DFT results

CuMn5Se8 [F-43m] | hybrid DFT (HSE06) | calculated band gap in one spin channel: 2.32 eV